Calculated properties

Hg2BeTe3 (Cc); r2SCAN+rVV10; shear modulus: 20 GPa; Young's modulus E: 52 GPa
Ti2NiSi2 (C2/m); r2SCAN; shear modulus: 80 GPa; Young's modulus E: 207 GPa